Task: estimate the PBE+D3(BJ) result for an isolated sheet of monoclinic BiSb₃Se₃Te₃ in Pm (2 layers) (remark: doubtful).
Answer: electron affinity 4.32 eV

Q: What does PBEsol give for the (100) surface of HfSnO4 in P-421m (7.3 Å film)?
A: The electron affinity is 5.60 eV.